Calculated properties

We ran DFT (r2SCAN) on Zr5Ru4Pt in P4/mmm and found that its interband imaginary permittivity ε″ at 0.5 eV is 67, its interband imaginary permittivity ε″ at 0.75 eV is 42, its interband imaginary permittivity ε″ at 1 eV is 34, its interband imaginary permittivity ε″ at 1.25 eV is 28, its interband imaginary permittivity ε″ at 1.5 eV is 23 and its interband imaginary permittivity ε″ at 2 eV is 17.

When Pb3Sn2GeTe6 in C2/m is calculated with r²SCAN+rVV10, the Pb 6s PDOS per atom integrated over occupied states is 1.9, the normalized first moment of the occupied Pb 6s projected density of states about the VBM is -8.11 eV, the Pb 6p PDOS per atom integrated over occupied states is 1.8, the Sn 5s PDOS per atom integrated over occupied states is 1.9, the normalized first moment of the occupied Sn 5s projected density of states about the VBM is -6.21 eV and the Sn 5p PDOS per atom integrated over occupied states is 1.9.

We ran r²SCAN+U on Ni3Nb(PO4)4 in Pm and found that its D(EF) is 0.093 per eV per atom.

We ran hybrid DFT (HSE06) on potassium cerium bromide (K3CeBr6) in P21/c and found that its calculated band gap is 4.8 eV.